Calculated properties

DFT-r2SCAN run on AlRh3Ti2 (P-3m1) finished: mean Bader charge on titanium atoms = 1.48 e, mean Bader charge on rhodium atoms = -1.61 e, mean Bader charge on aluminum atoms = 1.87 e
r²SCAN+rVV10 run on SmRb3P2S8 (P21) finished: splitting of the top two valence bands = 0.06 eV